DFT-r2SCAN run on Pb₃Sr₇N₂ [I4/mmm], (001) surface finished: surface energy = 0.24 J m⁻²
r2SCAN+rVV10 run on Al₂SeS₂ [I4₁md], (310) surface finished: surface energy = 0.64 J m⁻²
DFT-r2SCAN run on Zr₇BiSr₈O₂₄ [P1̄], (201̄) surface finished: surface energy = 1.15 J m⁻²
DFT-PBEsol run on GaTi₃C [Cmcm], (130) surface finished: surface energy = 2.19 J m⁻²
r2SCAN+rVV10 run on PaNaO₃ [Pnma], (010) surface (remark: may be polar) finished: surface energy = 1.69 J m⁻²
DFT-r2SCAN run on AlCdCuTe₃ [I4̄2d], (001) surface finished: surface energy = 0.44 J m⁻²
DFT-r2SCAN run on RhB [P6₃/mmc], (101̄3) surface finished: surface energy = 2.15 J m⁻²
r2SCAN+rVV10 run on In2TeSe4 [I4/m], (101) surface finished: surface energy = 0.46 J m⁻²